Computed values

formula, space group, system, functional, remark, result, experimental value
Li2CaSnSe4, I-42m, -, r2SCAN, -, density ρ 4.08 g/cc; energy above the lowest-energy combination of other phases 50 meV per atom; atomization energy per atom 3.58 eV atom⁻¹, -
trigonal SnB2O3F2, P31m, -, G₀W₀@r2SCAN, -, "minimum direct band gap Eg (G0W0 on r2SCAN) 7.49 eV; energy difference between the lowest direct and fundamental quasiparticle gaps (G₀W₀, r²SCAN starting point) 0.21 eV", -
triclinic RbNaP2O6, P1, -, r2SCAN+rVV10, -, density ρ 3.02 g/cc; atomization energy per atom 5.06 eV atom⁻¹, -
cubic rubidium telluride, -, -, HSE06, -, calculated minimum direct band gap 2.93 eV, -
NaCrSe2, R-3m, -, r2SCAN, -, electron DOS mass 1.15 m_e; lightest principal electron mass 0.46 m_e; electron effective mass in the heaviest direction 0.72 m_e; vertical energy gap from the conduction band edge to the next band up 1.12 eV; valence-band DOS effective mass 2.46 m_e; hole effective mass in the lightest direction 1.55 m_e, -
hexagonal rubidium auride, P6_3/mmc, -, "r2SCAN, for the best-conducting or the mean polarisation", above a zero of ε1 at 3.81 eV that is too damped to count, lowest plasmon resonance energy (max-conductivity or avg. polarization) 6.21 eV, -
rhombohedral BaTeS3, R3c, -, r2SCAN, -, ΔEf -1.03 eV atom⁻¹, -
trigonal sodium hexafluorohafnate, P-31m, "gap: own, wavelength: 589, thickness: 500", r2SCAN, -, calculated absorption onset relative to the band gap 0.13 eV; calculated Kane energy at the minimum direct band gap 1.91 eV; spread in the absorption edge across light polarizations 0.16 eV; optical absorption coefficient α at 589 nm 0.00 per μm; maximum theoretical power conversion efficiency (PCE) of a solar absorber layer 500 nm thick 0.0 %; refractive index at 589 nm 1.47, -
monoclinic disodium cyanamide, C2/m, -, r2SCAN+rVV10, -, wavenumber of the softest optical phonon 138 cm⁻¹; highest phonon frequency at Γ with the non-analytical term correction 2152 cm⁻¹; summed width of the hyperbolic frequency windows 169 cm⁻¹, -
Pb2HgBr6, P-1, -, optB86b-vdW, -, calculated band gap 2.26 eV, -
tetragonal Ca2MgCd, P4/mmm, compare: mixture, RPBE against the same mixture, -, energy above the competing-phase mixture (RPBE) 16 meV per atom, -
tetragonal LaTeCl, P4/nmm, -, r2SCAN+rVV10, -, average effective mass of the heavier carrier 0.97 m_e, -
KTlCl2, Fm-3m, -, r2SCAN, -, ΔEf -1.68 eV atom⁻¹, -
KAuSe, Cmcm, -, "r2SCAN, of the electrons alone, at long wavelengths", -, birefringence 0.529, -
cubic rhodium ditelluride, Pa-3, -, linear response in PBEsol, -, λ 0.67, -
trigonal Mg2Hg2Al, P3, -, PBEsol, -, total magnetic moment per atom 0.00 Bohr magnetons per atom, -
tetragonal Cs2OsWO8, I-42m, "gap: HSE06, wavelength: 589, thickness: 500", "an independent-particle absorption spectrum (r2SCAN, shifted to HSE06's gap)", on HSE06's gap, optical absorption coefficient α at 589 nm 0.00 per μm; maximum theoretical power conversion efficiency (PCE) of a solar absorber layer 500 nm thick 14.5 %; refractive index at 589 nm 2.19; optical anisotropy Δn (589 nm) 0.200, -
tetragonal LiAgBr2, I-42d, -, DD-RSH-CAM with spin-orbit coupling, -, calculated band gap 5.47 eV, -
rhombohedral AuCrS2, R-3m, -, r2SCAN+rVV10, -, density ρ 6.86 g/cc; energy above the lowest-energy combination of other phases -60 meV per atom; atomization energy per atom 4.17 eV atom⁻¹, -
tetragonal PtCu, P4/mmm, -, r2SCAN, -, density ρ 15.93 g/cc; energy above the lowest-energy combination of other phases 31 meV per atom; atomization energy per atom 4.94 eV atom⁻¹; electronic DOS g(EF) 0.79 per eV per atom, "PtCu (hongshiite, R-3m): density 15.63 g/cm³"
hexagonal KSrBi, P6_3/mmc, -, r2SCAN with spin-orbit coupling, -, valence-band-edge spin splitting calculated with r²SCAN 0.000 meV; Rashba parameter at the VBM (r2SCAN) 0.00 eV Å; CBM spin splitting (r2SCAN) 0.000 meV; Rashba parameter at the conduction band minimum (r2SCAN) 0.00 eV Å; valley splitting at the valence band maximum (r2SCAN) 0.000 meV, -
CuInCl2, I-4m2, -, r2SCAN, -, calculated band gap 1.54 eV, -
Os3Sn7, Im-3m, -, r2SCAN, -, volume 21.0 Å3/atom, -
tetragonal CaOs2Si2, I4/mmm, -, PBEsol with the coupling to phonons, -, Sommerfeld coefficient 6.95 mJ/(mol K²), -